Calculated properties

formula	symmetry	system	method	result
TiSn3O8	Immm, #71	uniaxial strain ε = -3% along [100]	HSEsol	calculated minimum vertical band gap 3.494 eV
MnFeGe	P6_3/mmc, #194	-0.5% biaxial strain parallel to (0001)	PBEsol	mean density of states in a window of roughly ±0.2 eV centred on EF 0.810 states/eV per atom; spin polarisation near the Fermi level -3.63 %; maximum atom-resolved spin moment 2.196 μ_B; strain energy per atom 0.953 meV/atom; avg. in-plane stress (+ = tension) -2.683 GPa
wolframite-type ScTaO4	P2/c	-	PBE	average volume per atom 11.9 Å3/atom
Pb2SbNbO6	Amm2, #38	-	PBE	average volume per atom 19.3 Å3/atom